First-principles data

CuFe₂LiO₆ in R32, on the lattice of LiOs2CuO6 by PBE (remark: doubtful) → spin polarisation near the Fermi level 33.62 %